DFT results

According to r²SCAN shifted to the HSE06 gap, K₂LaNb₆Cl₁₈ (potassium lanthanum niobium chloride) in #148 has a refractive index at 589 nm of 2.04. According to r²SCAN, 197Au Mössbauer spectroscopy of Ni₂AuAl intermetallic in #123 has a quadrupole splitting (Au) of 0.16 mm/s, a field gradient Vzz (Au) of 1.52 ×10²¹ V/m² and a field gradient's asymmetry (Au) of 0.00.